First-principles data

r2SCAN meta-GGA run on MnP-type palladium monosilicide, biaxially strained by -3% in the (001) plane, cell otherwise fixed finished: nearest-neighbor distance averaged over all atoms = 2.403 angstrom, minimum distance from Si to its nearest neighbors = 2.403 angstrom, longest Si–neighbour distance in the first coordination sphere = 2.641 angstrom
r2SCAN meta-GGA run on Ga2Al2P3Sb [R3m], at the lattice parameters of Ga2Al2P3As finished: nearest-neighbor distance averaged over all atoms = 2.347 angstrom, average of the 4 shortest interatomic distances from the Sb site = 2.519 angstrom
r2SCAN meta-GGA run on In3GaP4 [Pmm2], at the lattice parameters of In3GaAs4 finished: nearest-neighbor distance averaged over all atoms = 2.547 angstrom, average of the 4 shortest interatomic distances from the P site = 2.599 angstrom
r2SCAN meta-GGA run on In4Sb3Bi [P-43m], biaxially strained by +4.5% in the (001) plane, cell otherwise fixed finished: nearest-neighbor distance averaged over all atoms = 2.941 angstrom, minimum distance from In to its nearest neighbors = 2.933 angstrom, longest In–neighbour distance in the first coordination sphere = 2.985 angstrom